Simulation summary

Calculations on Sn₂CuAu (Imm2, No. 44) (under biaxial strain of +1.5% in the (100) plane) with PBE yield a density of states within about 0.2 eV of the Fermi level of 0.348 states/eV per atom, an energy relative to the unstrained cell of 2.641 meV/atom and a mean in-plane stress, positive in tension of 1.348 GPa.